Calculated properties

Task: estimate the HSE06 on r²SCAN geometries result for a Ga atom (neighbours O at 1.81, 1.84 and 1.96 Å; nearest metal Ga at 2.98 Å; 1.98 Å from the defect) with the most spin in its sphere at an O vacancy (charge +1; the missing O was bonded to 1 In, 2 Ga and 1 Zn; nearest metals Ga at 2.0 Å, In at 2.4 Å, Ga at 2.5 Å, Ga at 2.8 Å and Zn at 2.9 Å) in non-crystalline InGaZnO₄ (remark: not checked against measurements; a learned potential made the glass; it may ionize in a larger cell; this method's Ga and In couplings were 30 to 70% too small in two measured radicals; the isotropic part lacks core polarization; this form is never the stable one in HSE06).
Answer: isotropic ⁶⁹Ga hyperfine coupling 2379 MHz, principal ⁶⁹Ga hyperfine value (smallest in size) 2312 MHz, principal ⁶⁹Ga hyperfine value (middle in size) 2314 MHz and principal ⁶⁹Ga hyperfine value (largest in size) 2512 MHz